Computed values

crystal & system & theory & remark & energy of molecular adsorption, with negative values meaning bound [eV] \\
\hline
amorphous SiO$_{2}$ with 4.1 OH per 100 Å² of surface & bis(tert-butylimido)bis(dimethylamido)molybdenum adsorbed on a full inhibitor layer of butylphosphonic acid (bound by BuPO3H2 + OH* → PC4H10O3* + H2O; 3.4 per nm²), less one molecule per cell,, 1.45 nm² supercell & rev-vdW-DF2//r²SCAN+rVV10 & not checked against measurements; one patch of a glass that a learned potential made; the slab has a lower form & -0.96 \\